Within EAM (force field), Pd3AuCu4 [Pmm2] is found to have a wavenumber of the lowest-lying optical phonon at the Brillouin zone centre (negative if imaginary) of 70.24 cm-1. AgInCuSn [Pm] (+1.2% biaxial strain in the (001) plane) was studied in PET-MAD-S 1.6 (machine-learned potential), where its atomic volume equals 20.2 Å³ per atom.